Computed values

When randomly placed Nb atoms on Mo sites in Mo (Im-3m) (12.0 per 100 lattice sites) is calculated with DFT (PBEsol), the typical Nb–Nb nearest-neighbor distance is 2.95 Å, the typical dNN(Nb→Mo) is 2.71 Å and the typical Mo–Mo nearest-neighbor distance is 2.69 Å.